Calculated properties

formula	case	method	mean bond length of Nd [Å]
polar orthorhombic (Pca21) ZrO2 with Nd on 6.25% of the cation sites and compensating vacancies on 1.56% of the O sites	film orientation (111), 0% biaxial strain, Zr30Nd2O63 simulation cell, one quasi-random structure	r²SCAN+rVV10	2.352